Q: What does r2SCAN + T-matrix and Boltzmann transport give for Sb on Si's site in 4H-SiC [P63mc] (4H polytype, hexagonal (h) Si site, charge +1, no free-carrier scattering, 1e20 defects/cm³) (remark: this method missed its lab check on dopants that give free carriers; the defect's scattering is probably a little low)?
A: The lattice thermal conductivity perpendicular to the c axis at 300 K is 174 W/(m·K) and the κph(300 K) along c is 152 W/(m·K).

Task: estimate the r2SCAN + spin-orbit coupling + Boltzmann transport with a constant mean free path result for Li₂CdPb [F4̄3m] (r²SCAN geometry) (remark: the same calculation in r2SCAN missed its lab check; the lattice has imaginary phonons at 295 K in one or more functionals).
Answer: single-band carrier concentration at 295 K from the absolute value of the mean RH 0.147 ×10²² cm⁻³ and μH/λ at 295 K (mean free path λ in nm) 6.81 cm² V⁻¹ s⁻¹

Task: estimate the transition-state theory on r2SCAN+rVV10 result for the reaction RuCp2 → C10H9Ru* + H* (by C-H scission; RuCp2 = bis(cyclopentadienyl)ruthenium) at a full inhibitor layer of (dimethylamino)trimethylsilane (bound by SiMe3(NMe2) → SiC5H14N* + ½ H2; 1.9 per nm²), less one molecule per cell, on clean (0001) surface of ruthenium (lateral cell area 1.57 nm², under 10 Pa of gas) (remark: not checked against measurements; other bonds change too; the inhibitors move aside, over an unknown barrier; with estimated vibrations).
Answer: log10 of the net turnover frequency in s⁻¹ at 150 °C, neglecting competing reactions 4.2, log10 of the net turnover frequency in s⁻¹ at 250 °C, neglecting competing reactions 4.2 and log10 of the net turnover frequency in s⁻¹ at 350 °C, neglecting competing reactions 4.1

Task: estimate the PBEsol (partly with r2SCAN force constants) + T-matrix and Boltzmann transport result for C on Mg's site in MgO [Fm-3m] (charge +2, C relaxed off the site, no free-carrier scattering, 1e20 defects/cm³) (remark: the same calculation in r2SCAN missed its lab check on dopants that give free carriers; the defect's scattering is probably a little low).
Answer: average inverse relaxation time for phonon-defect scattering at 2 THz (force-constant change ΔK only) 4.9 ns⁻¹, average inverse relaxation time for phonon-defect scattering at 3 THz (force-constant change ΔK only) 21 ns⁻¹, average inverse relaxation time for phonon-defect scattering at 4 THz (force-constant change ΔK only) 64 ns⁻¹, average inverse relaxation time for phonon-defect scattering at 6 THz (force-constant change ΔK only) 220 ns⁻¹, average inverse relaxation time for phonon-defect scattering at 8 THz (force-constant change ΔK only) 250 ns⁻¹ and average inverse relaxation time for phonon-defect scattering at 12 THz (force-constant change ΔK only) 280 ns⁻¹

Task: estimate the LAK on r2SCAN geometries result for an O atom (bonded to 1 In and 2 Ga; 3.91 Å from the defect) at interstitial H (charge -1; as a hydroxyl; nearest metals Zn at 2.5 Å, In at 2.6 Å, Zn at 2.6 Å, In at 3.0 Å and Zn at 3.0 Å) in amorphous InGaZnO₄ with a low mass density of 4.75 g cm⁻³ (remark: such values missed their lab check; a learned potential made the glass; it may ionize in a larger cell; metals trap two of the electrons, and in HSE06 such forms are almost never as stable as charge +1).
Answer: oxygen-17 quadrupolar coupling C_Q 4.93 MHz

Task: estimate the optB88-vdW//r2SCAN+rVV10 result for the reaction HfCl4 → HfCl3* + Cl* at a full inhibitor layer of 2,2,6,6-tetramethyl-3,5-heptanedione (enol) (bound by Hthd → C11H19O2* + ½ H2; 1.3 per nm²) on bare W(110) (1.48 nm² cell) (remark: not checked against measurements; the top may be a constrained point on the way into the layer).
Answer: transition-state level, with the zero of energy at the separated reactants 0.16 eV and change in transition-state energy on inhibition, inhibited minus uninhibited, most favourable site on each surface 2.61 eV

Task: estimate the HSE06-D3(BJ)//r2SCAN+rVV10 result for the reaction NH3(g) + H* → NH2* + H2(g) (exchange with a surface group; the molecule's H atom bonds to the surface group's H atom, and the rest of the molecule stays on the surface) at a surface Ga atom on otherwise clean GaN(112̄0) surface (1.14 nm² surface cell) (remark: not checked against measurements; a higher saddle may lie on the way; the barrier may be largely the molecule's release from another site; the saddle covers only a later part of the step).
Answer: Ea (relative to the adsorbed state) 1.79 eV, ΔE‡ measured from the infinitely separated reactants -0.14 eV, ΔE‡_rev (adsorbed products) 0.06 eV and overall activation energy, largest rise from any state to a later one, with desorption included 1.82 eV

Q: What does DFT-r2SCAN give for interstitial F at the coincidence interface of Si-terminated CoSi2(111) with β-Si3N4(0001) (most energetically favourable site, 1 impurity atom per 0.49 nm², cell matching 4:1, misorientation 0°, strain on Si₃N₄ -1.2%/-1.2%) (remark: an idealized interface, with no sites tried inside the Si3N4)?
A: The nearest Si neighbour distance from the F solute is 1.73 Å, the nearest Co neighbour distance from the F solute is 1.90 Å, the nearest N neighbour distance from the F solute is 2.32 Å, the Bader charge on the F solute atom is -0.87 e and the site volume of the F solute from Voronoi tessellation is 12.5 Å³.

Q: What does DFT-r2SCAN give for Si substituting for Ti at the coincidence interface of C54 TiSi2(001) with bcc Ta(110) (one antisite atom per 1.18 nm², matched at 6:15 surface cells, rotated by 10.7°, Ta strained by 1.6% and 0.2%, with a the shortest axis and c the longest) (remark: this method missed its lab check; an idealized interface, with no sites tried inside the Ta; the conductor would break within itself first)?
A: The negative of the Rice–Wang embrittling potency for an antisite atom on the TiSi₂ fracture surface is -0.38 eV and the antisite-induced change in the work of separation per area, TiSi₂ fracture surface is -0.05 J m⁻².

Q: What does DFT-PBEsol give for the (31-42) twin boundary in hcp Hf (remark: not checked against measurements; may depend on the cell's size; the boundary is a wide layer)?
A: The work of separation, W_sep is 3.32 J m⁻².

Task: estimate the r2SCAN on HSE06 geometries result for N replacing O (NO) in rutile SnO₂ [P4₂/mnm] (charge +1, spin 1, about Cs symmetry, nucleus: Sn with 6 O at 2.05 to 2.10 Å, 4.83 Å from the atom with the most spin) (remark: this charge is never the stable one).
Answer: net spin within the atom's Voronoi cell 0.000 electrons

Task: estimate the a collision-limit estimate on PBE0-D3(BJ) with Lindemann falloff result for the gas-phase reaction Ru(chd)(CO)3 → Ru(CO)3 + chd (chd: 1,3-cyclohexadiene) (remark: not checked against measurements).
Answer: log10 of the upper-bound first-order rate constant (s⁻¹) at 300 °C under 100 Pa of N₂ -3.8

Task: estimate the PBE0-D3(BJ)//ωB97X-D3(BJ) result for the addition reaction MoOF₄ + BCl₃ → Mo(BCl₂O)ClF₄ in the gas phase (remark: not checked against measurements).
Answer: singlet TS enthalpy at 298 K with respect to the isolated reactants (step 2 of 2) 33.6 kJ mol⁻¹

Task: estimate the ωB97M-V/C-PCM//B3LYP-D4 result for the aqueous cleavage of the Si-N bond of Si(NH2)F2-NHSiH3 (a cluster model of silicon nitride) by OH⁻ (3 further explicit waters, etchant at 1 mol/L, associative path) (remark: this method missed its lab check).
Answer: reactant-complex free energy at 25 °C, referenced to the free reactants 26.7 kJ mol⁻¹, ΔG‡(TS1) vs. separated reactants (Si–O formation + H transfer, 25 °C) 41.2 kJ mol⁻¹, Gibbs free energy of the first intermediate (adduct) relative to the separated reactants at 25 °C -47.2 kJ mol⁻¹, Gibbs free energy of the second transition state (H transfer) relative to the separated reactants at 25 °C 4.6 kJ mol⁻¹, relative Gibbs energy of the adduct INT2 (25 °C, separated reactants as zero) 2.7 kJ mol⁻¹ and Gibbs energy of the third activated complex (breaking of the Si-N bond and transfer of H) minus that of the separated reactants at 25 °C 5.9 kJ mol⁻¹

Task: estimate the transition-state theory on HSE06-D3(BJ)//r2SCAN+rVV10 result for the reaction Mo(C6H6)2 → Mo(C6H6)* + C6H6 at a full inhibitor layer of aniline (bound by aniline + OH* → C6H6N* + H2O; 4.5 per nm²) on amorphous Al₂O₃ film surface with an areal OH density of 7.2/nm² (lateral cell area 1.11 nm², under 10 Pa of gas) (remark: not checked against measurements; a structure isn't fully relaxed; a surface atom is drawn up, over an unknown barrier; from a constrained structure, not a true saddle; one patch of a glass that a learned potential made; the final products' energy is unknown; the slab has a lower form; with estimated vibrations).
Answer: log10 of the net turnover frequency in s⁻¹ at 150 °C, neglecting competing reactions -110.3, log10 of the net turnover frequency in s⁻¹ at 250 °C, neglecting competing reactions -89.0 and log10 of the net turnover frequency in s⁻¹ at 350 °C, neglecting competing reactions -74.6

Q: What does scalar-relativistic r2SCAN give for the isolated neutral Ca–V diatomic system (energies in the center-of-mass system, collision at zero impact parameter, lowest state found) (remark: not checked against measurements; r2SCAN's free V atom has a configuration that isn't the lowest in CCSD(T))?
A: The internuclear separation at closest approach for E = 1 eV is 1.875 Å, the internuclear separation at closest approach for E = 3 eV is 1.696 Å, the internuclear separation at closest approach for E = 10 eV is 1.457 Å, the internuclear separation at closest approach for E = 30 eV is 1.210 Å, the internuclear separation at closest approach for E = 100 eV is 0.929 Å and the internuclear separation at closest approach for E = 300 eV is 0.704 Å.